First-principles data

Calculations on tetragonal Ge5 Mg2 O8 Zn1 (P4mm) (P = 1 GPa) with r²SCAN+rVV10 yield an optical transition energy (median) of 5.601 eV.
With DFT-PBEsol, we obtain for orthorhombic Ca4 F4 S1 Te1 (Cmmm) an optical transition energy (median) of 5.696 eV.